Calculated properties

At the LDA level, a neutral vacancy on the phosphorus sublattice (next to 6 Y) in Y₃TlP₄ in Pm-3m, #221 (32-atom cell, from the pure elements) (remark: doubtful: it includes the strain energy of another functional's geometry) shows a formation energy of 3.4 eV.
At the r²SCAN+rVV10 level, Ti₂MnOs in Fm-3m, #225 shows a largest spin moment on one atom of 1.720 μB.
At the rSCAN level, IrRh₂ in P-3m1, #164 (under -1.6% of biaxial strain in the (0001) plane ({111} on the underlying cubic axes)) shows a density of states within about 0.4 eV of the Fermi level of 1.177 states/eV per atom.
According to PBEsol, a two-dimensional structure of Sb₃Ga₃Se₆TeS₂ (remark: doubtful: the cell and its end members may not have kept one structure) has an energy of mixing from SbGaSe2Te and SbGaSe2S as such sheets of -3.166 meV/atom.
At the r2SCAN level, ordered Hf₀.₅Ti₀.₅O₂ in P2/c, #13 shows a theoretical smallest direct gap of 3.361 eV.
According to PBEsol, In₃Ga₂AlN₆ in P3m1, #156 has a theoretical widest gap near the Fermi level of 0.432 eV and a theoretical gap between filled and empty levels of 0.432 eV.
At the PBEsol level, Ba₂ZrSnO₆ in Fm-3m, #225 shows an elastic Debye temperature of 512.5 K.
At the vdW-DF-C09 level, GeBi₂Te₄ in R3m, #160 (remark: doubtful) shows a mean electron effective mass of 0.12 m_e.
At the PBEsol level, the (11-20) ferroelectric lithium metatantalate surface (7.7 Å film) shows a surface energy of 1.4 J/m2.
According to r²SCAN+rVV10, a two-dimensional structure of NiO₈ICl in R3, #146 (1 layer) has a net magnetic moment of 0.2 μB/atom.
According to r2SCAN, a (100) film of MnP (about 8 Å thick) has a work function of 5.0 eV.
At the LDA level, V₅CrSi₂ in P-4m2, #115 (remark: doubtful: it includes the strain energy of another functional's geometry) shows an energy of mixing from V3Si and Cr3Si in the Pm-3n structure of -22.51 meV/atom.